r2SCAN gives Ta2VC3 (No. 164) a modulus of rigidity (G) of 222 GPa and a tensile modulus of 533 GPa. r2SCAN predicts that Ti13O22 (P-1) has a modulus of rigidity (G) of 82 GPa and a tensile modulus of 216 GPa. r2SCAN+U gives CeAgP4O12 (No. 14) a modulus of rigidity (G) of 30 GPa and a tensile modulus of 74 GPa. r2SCAN gives Ba3Ag4Cd4 (No. 71) a modulus of rigidity (G) of 14 GPa and a tensile modulus of 38 GPa. r2SCAN predicts that Mn5As4 (No. 36) has a modulus of rigidity (G) of 36 GPa and a tensile modulus of 93 GPa. r2SCAN+rVV10 predicts that Na6HgBi5 (Cmmm) has a modulus of rigidity (G) of 15 GPa and a tensile modulus of 38 GPa. r2SCAN+U gives Li24PbMn3Cl32 (No. 139) a modulus of rigidity (G) of 19 GPa and a tensile modulus of 46 GPa. r2SCAN+rVV10 predicts that ZrTaC2 (No. 166) has a modulus of rigidity (G) of 212 GPa and a tensile modulus of 511 GPa.